Calculated properties

When tetragonal TiRh [P4/mmm, #123] (+3% strain applied along the [001] axis) is calculated with DFT-HSE06 (remark: doubtful: the average over energy may be far from the value at the Fermi level itself, and can even change the other way), the N(E) within ~0.2 eV of EF is 0.726 states/eV per atom.
We ran DFT-r2SCAN on trigonal ZrTaSTe3 [P3m1, #156] and found that its N(E) within ~0.2 eV of EF is 0.610 states/eV per atom.